{"formula": "fluorinated wurtzite ZnO(0001), with 5.6 bridging F per nm²", "case": "etch step *ZnF2 + HCl(g) → *ZnF2-Cl + H (on 1 F) (HCl splitting its H-Cl bond), lateral cell size: 1.08 nm²", "xc": "HSE06-D3(BJ)//r2SCAN+rVV10", "remark": "the polar slab has an unscreened field", "calculated energy gap E_g of the thin slab with its surface states prior to the reaction [eV]": 2.91, "E_HOMO − E_vac of the slab before reaction [eV]": -7.64, "position of the slab's lowest empty level prior to reaction, with the vacuum level set to zero [eV]": -4.73}
{"formula": "decomposition of surface-bound CCN to C2* and N* on Ru/Si-terminated CsCl-type RuSi (110)", "xc": "rev-vdW-DF2", "remark": "this method missed its lab check; a much lower path may exist", "energy barrier for the surface reaction from the adsorbed initial state [eV]": 2.11}
{"formula": "pair of neutral F and Fe atoms in vacuum", "case": "lowest electronic state found, relative to the separated-atom limit", "xc": "scalar-relativistic ωB97M-V", "remark": "not checked against measurements", "pair potential V(r) at r = 0.4 Å [eV]": 943.1, "pair potential V(r) at r = 0.45 Å [eV]": 654.1, "pair potential V(r) at r = 0.5 Å [eV]": 460.0, "pair potential V(r) at r = 0.6 Å [eV]": 240.1, "pair potential V(r) at r = 0.7 Å [eV]": 134.9, "pair potential V(r) at r = 0.8 Å [eV]": 80.40}
{"formula": "pair of neutral Ni and Hf atoms in vacuum", "case": "lowest state identified, spin-unrestricted SCF", "xc": "scalar-relativistic PBE0", "remark": "unlike r2SCAN's", "number of spin-up minus spin-down electrons with the atoms 2 Å apart": 2}
{"formula": "amorphous In-Ga oxide (In:Ga = 1:5)", "case": "O atom (neighbours Ga at 1.83 Å (which has 4 O), Ga at 1.90 Å (4 O), In at 2.16 Å (5 O); 2.46 Å from the defect) at an O vacancy (charge +1; the missing O was bonded to 1 In and 2 Ga; nearest metals Ga at 2.1 Å, In at 2.1 Å, Ga at 2.6 Å, Ga at 2.9 Å and Ga at 3.4 Å)", "xc": "LAK on r2SCAN geometries", "remark": "a learned potential made the glass; it may ionize in a larger cell; this form is never the stable one in HSE06", "s-orbital spin population in the atom's PAW sphere [electrons]": 0.015, "spin-up minus spin-down p occupancy of the atom's PAW sphere [electrons]": 0.045}
{"formula": "YAG (Y3Al5O12)", "sg": "Ia-3d, #230", "case": "W atom occupying an Al lattice site, 16a site, CN = 6 (O), d_avg = 1.92 Å", "xc": "DD-RSH-CAM", "remark": "spin-orbit coupling matters here, and is left out; less sure for a partly filled d or f shell; the host's gap may be too wide", "triple donor level (+3/+2) above E_v [eV]": 3.39, "triple donor level (+3/+2) below E_c [eV]": 4.69, "double donor level (+2/+1) above E_v [eV]": 4.36, "double donor level (+2/+1) below E_c [eV]": 3.73, "donor level (+1/0) above E_v [eV]": 5.38, "donor level (+1/0) below E_c [eV]": 2.71}
{"formula": "MoBr3/MoSi2(110) (tetragonal phase, Mo/Si-terminated)", "xc": "optB88-vdW//rev-vdW-DF2", "remark": "the same calculation in rev-vdW-DF2 missed its lab check on binding energies", "adsorption Gibbs free energy ΔG_ads(T, p) at T = 200 °C and p = 10 Pa, harmonic approximation [eV]": -3.60, "adsorption Gibbs free energy ΔG_ads(T, p) at T = 300 °C and p = 10 Pa, harmonic approximation [eV]": -3.31, "adsorption Gibbs free energy ΔG_ads(T, p) at T = 400 °C and p = 10 Pa, harmonic approximation [eV]": -3.02}
{"formula": "anatase TiO2/HfO2 (001) superlattice", "case": "alternating blocks of 3 and 1 cation layers, unstressed cell, SG C2", "xc": "r2SCAN+rVV10", "remark": "not checked against measurements; its symmetry isn't settled", "VBM O fraction": 0.97, "Ti contribution to the conduction band minimum": 0.97}
{"formula": "aniline adsorbed on amorphous SiO2 with 2.1 OSiMe3 and 2.1 OH per nm²", "case": "molecular adsorbate, areal density 0.69 nm⁻²", "xc": "ωB97M-V//r2SCAN+rVV10", "remark": "not checked against measurements; distant slab atoms move, so it may depend on the cell's size; one small patch, and a learned potential made the glass; the surface is metastable, as it has a lower form", "E_slab+ads − E_slab − E_ads,free [eV]": -0.88}
{"formula": "3C-SiC", "case": "defect pair of a Si vacancy and H in an interstitial position, 3C polytype, charge 0, spin 3/2, about C3v symmetry, nucleus: Si with 4 C at 1.85 to 1.90 Å, 1.85 Å from the atom with the most spin, mean of 3 alike", "xc": "HSE06", "remark": "a state with opposed spins is lower; not HSE06's ground state", "atomic spin population (Voronoi partitioning) [electrons]": 0.010, "s-orbital spin population in the atom's PAW sphere [electrons]": -0.004, "site-projected net spin of p character (PAW sphere) [electrons]": -0.008, "atomic d spin population ρ_d (PAW sphere) [electrons]": 0.012}
{"formula": "the gas-phase reaction Zr(vinyl)(NMe2)3 → ZrH(NMe2)3 + C2H2", "xc": "transition-state theory on PBE0-D3(BJ)", "remark": "not checked against measurements; the saddle lies below the separated products", "log10 of the high-pressure-limit rate constant in s⁻¹ at 200 °C": -8.5, "log10 of the high-pressure-limit rate constant in s⁻¹ at 300 °C": -4.7, "log10 of the high-pressure-limit rate constant in s⁻¹ at 400 °C": -2.0}
{"formula": "gas-phase dissociative electron attachment e⁻ + BMe(OMe)2 → BMe(OMe)⁻ + OCH3", "xc": "CCSD(T)//ωB97X-D3(BJ)", "remark": "not checked against measurements", "reaction threshold energy from thermochemistry at 0 K [eV]": 5.55}